First-principles data

compound & space group & case & functional & total spin moment per cell [μ_B] & maximum local spin moment [μ_B] \\
\hline
Ba3 S1 Se2 & C2/c, monoclinic & antimony dopant on a sulfur site, on 1 of 6 sublattice sites & DFT (LDA) & 1 & 0.551 \\